formula, space group, case, functional, remark, CQ(⁹¹Zr) [MHz]
monoclinic ZrO2, P21/c, "Sr on the Zr site complexed with Ta on the Zr site, charge 0, spin 1/2, about C1 symmetry, nucleus: Zr with 7 O at 2.04 to 2.31 Å, 3.91 Å from the atom with the most spin", DD-PBE0 on HSE06 geometries, "this charge is never the stable one; the sign means little, as η is near 1", 23.3
HfZrO4, Pc, "Al on Zr's site next to Ta on Hf's site, polar orthorhombic phase, Hf and Zr in alternate (001) planes, charge +1, spin 1/2, about C1 symmetry, nucleus: Zr with 7 O at 2.04 to 2.30 Å, 3.67 Å from the atom with the most spin", r2SCAN on HSE06 geometries, "not checked against measurements; a lower, rearranged state exists; the sign means little, as η is near 1", -18.7